Simulation summary

PBEsol predicts that diffusion of the pair of substitutional Ag and a vacancy on Al sites along the Σ5 (310)[001] symmetric tilt grain boundary in CsCl-type IrAl (remark: not checked against measurements) has a ΔE_seg (reference: same defect in bulk IrAl, negative = segregation favored) of -0.52 eV.